Calculated properties

* FeAlO3 (space group Pnma): r2SCAN+U calculated min. direct gap 2.65 eV